Computed values

Within HSE06-D3(BJ)//r²SCAN+rVV10, the reaction Be (adatom) + Al (top layer) → Be (top layer) + Al (adatom) (incorporation of an adatom) on clean AlAs(110) (1.36 nm² cell) (remark: not checked against measurements) is found to have an energy of incorporation, negative if favored of -0.95 eV. Within RPBE//r²SCAN+rVV10, the reaction Si (adatom) + Ga (top layer) → Si (top layer) + Ga (adatom) (incorporation of an adatom) on unpassivated clean GaSb(110) surface (surface cell area 1.58 nm²) (remark: not checked against measurements) is found to have a ΔE of incorporation (negative = energetically favorable) of -0.81 eV. The reaction Te (adatom) + As (top layer) → Te (top layer) + As (adatom) (incorporation of an adatom) on unpassivated clean GaAs(110) surface (surface cell area 1.35 nm²) was studied in rev-vdW-DF2//r²SCAN+rVV10 (remark: not checked against measurements), where its ΔE of incorporation (negative = energetically favorable) equals 0.07 eV. Within RPBE//r²SCAN+rVV10, the reaction S (adatom) + Si (top layer) → S (top layer) + Si (adatom) (incorporation of an adatom) on clean Si(001)-(2×1) under +3.0% biaxial strain (surface cell area 2.51 nm²) (remark: not checked against measurements; a bare dimer is flat rather than buckled in some state; on this stretched face a flat dimer may be lower) is found to have a ΔE of incorporation (negative = energetically favorable) of 0.87 eV. The reaction N (adatom) + As (top layer) → N (top layer) + As (adatom) (incorporation of an adatom) on unpassivated clean GaAs(110) surface (surface cell area 1.35 nm²) was studied in ωB97M-V//r²SCAN+rVV10 (remark: not checked against measurements; includes a rearrangement of the surface), where its ΔE of incorporation (negative = energetically favorable) equals -0.95 eV.